DFT results

crystal, space group, method, remark, highest-frequency Γ mode without LO–TO splitting [cm-1]
Ti₃GaC, Pm-3m, HSEsol+SOC, without LO-TO splitting, 748
Li₈Zn, I4/mmm, PET-OMat-S (machine-learned potential), without LO-TO splitting, 339
Mg₃Be₃Se₅Te, P3m1, DFT-PBEsol, without LO-TO splitting, 545
LaGaSbBi, C222₁, PET-MAD-S 1.6 (machine-learned potential), without LO-TO splitting, 201
Lu₂ZnSi₂, Immm, DFT-PBEsol, without LO-TO splitting, 390
CoV₂Si₂, P4/mbm, SevenNet-0 (machine-learned potential), without LO-TO splitting, 422
Sr₂MgI₆, C2/m, PET-MAD-S 1.6+D3(BJ) (machine-learned potential), without LO-TO splitting, 210
hexagonal La₂O₂S, P-3m1, DFT (LDA), without LO-TO splitting, 416
NbAuIn, P63/mmc, PET-MAD-S 1.6 (machine-learned potential), without LO-TO splitting, 183
Ta₅RuGe₂, P-4m2, DFT-PBEsol, without LO-TO splitting, 261
FeCu₇, I4/mmm, PET-OMat-S (machine-learned potential), without LO-TO splitting, 255
CaAgTe2, P4/mmm, WC, without LO-TO splitting, 221